First-principles data

Crystal & Symmetry & Theory & Number of electrons in occupied 5s states per Sn atom & Centroid of the occupied Sn 5s PDOS (E_F = 0) [eV] & Number of electrons in occupied 5p states per Sn atom & Centroid of the occupied Sn 5p PDOS (E_F = 0) [eV] & Number of electrons in occupied 6s states per Bi atom & Centroid of the occupied Bi 6s PDOS (E_F = 0) [eV] \\
\hline
Sn4BiSb2 & R-3m & r2SCAN+rVV10 & 1.6 & -6.75 & 2.3 & -3.23 & 1.7 & -10.87 \\